Calculations on the carbon–bismuth complex (C_Ge–Bi_Ge) in germanium (Ge) (at the measured lattice, charge 0, spin 1/2, about C3v symmetry, nucleus: Ge with 4 Ge at 2.44 to 2.46 Å, 3.65 Å from the atom with the most spin, mean of 3 alike) with PBEsol on HSE06 geometries (remark: the isotropic part lacks core polarization) yield a ⁷³Ge isotropic HF parameter a of -9.13 MHz and a ⁷³Ge axial hyperfine parameter b (defined by A∥ = a + 2b) of -0.38 MHz.